First-principles data

Crystal, Symmetry, Case, Theory, Cell length a [Å], Lattice constant c [Å], Mass per unit volume [g/cm3], Mean NN distance [Å], Minimum distance from Ag to its nearest neighbors [Å], Longest Ag bond length in the first coordination shell [Å]
Rh2NiAgAl12, #139, under an applied pressure of 8 GPa, PBEsol, 3.913, 29.45, 5.127, 2.624, 2.617, 2.767